First-principles data

Experimentally, unstrained HfO2 (phase not stated) has a band gap of 5.5 eV (approximate).
Task: estimate the HSE result for rutile HfO2 [P42/mnm] (-2% biaxial strain in the (001) plane).
Answer: computed VBM–CBM gap 5.76 eV